formula & space group & system & functional & remark & result \\
\hline
a-AlOF & - & reaction AlH2* + F* → Al vacancy + AlH2F(g) at a top Al atom (originally bonded to 4 F and 2 O), in a rebuilt form of the surface, 1.39 nm² cell & RPBE//r2SCAN+rVV10 & not checked against measurements; a state may be metastable; one site of one small amorphous model & desorption energy of the etch product 2.61 eV \\
aqueous cleavage of the Si-P bond of SiH2(OH)-PH2 (a cluster model of phosphorus-doped silicon) by HF & - & 3 further explicit waters, etchant at 1 mol/L, associative path & r2SCAN-D4/SMD//B3LYP-D4 & this method missed its lab check; the change with temperature is unreliable & log10 of the Eyring rate per bond in s⁻¹ (80 °C, 1 mol/L of etchant) 4.4 \\
two-atom system of uncharged Mg and Xe in free space & - & lowest electronic state found, classical scattering by the repulsive part of the potential, by centre-of-mass energy & scalar-relativistic r2SCAN & not checked against measurements & momentum-transfer cross section (at 100 eV) 4.24 Å²; momentum-transfer cross section (at 300 eV) 2.38 Å²; momentum-transfer cross section (at 1000 eV) 1.19 Å²; momentum-transfer cross section (at 3000 eV) 0.555 Å² \\
rock-salt magnesia & - & complex formed by oxygen-site fluorine and magnesium-site boron, charge +1, Cs symmetry, local vibrational mode: the 2nd highest of 3 & HSE06 at r2SCAN's lattice & its lab check passed, but had no case like this & harmonic wavenumber 791 cm-1 \\
formation of the BH2(CO)⁺/H⁻ ion pair in electron collisions with free BH3(CO) molecules & - & - & B2GP-PLYP-D3(BJ)//ωB97X-D3(BJ) & not checked against measurements & thermochemical threshold energy at 0 K 11.22 eV \\
monoclinic HfO2 & P21/c & interstitial H next to interstitial H, net spin 1 μB at charge +1 and 0 μB at charge 0, in a metastable form at charge 0 & DD-r2SCAN & one charge is never the lowest (negative U); a lower electronic state was found; such barriers missed their lab check, and real ones can be far lower & classical capture barrier from the configuration-coordinate curves (electron capture at charge +1) 0.00 eV; Marcus capture barrier (electron capture at charge +1) 0.01 eV \\
the reaction CH3OH* → CH2OH* + H* on Co/Si-terminated CoSi2(110) & - & - & harmonic transition-state theory on rev-vdW-DF2 & this method missed its lab check on barriers & log10 of the forward rate constant in s⁻¹ (200 °C) 1.2; log10 of the forward rate constant in s⁻¹ (300 °C) 3.0; log10 of the forward rate constant in s⁻¹ (400 °C) 4.3; log10 of the backward rate constant in s⁻¹ (300 °C, per site at unit coverages) 3.7; log10 of the reaction probability per collision from the gas (300 °C) -7.8 \\
wurtzite zinc(II) oxide & P63mc & zinc-site antimony, charge +2, spin 1/2, about C3v symmetry, nucleus: Sb with 4 O at 1.99 Å, part of the defect and with the most spin & HSE & this charge is never the stable one; the isotropic part lacks core polarization & isotropic ¹²¹Sb hyperfine coupling a 10831 MHz; axial ¹²¹Sb hyperfine coupling b (A∥ = a + 2b) 7.03 MHz \\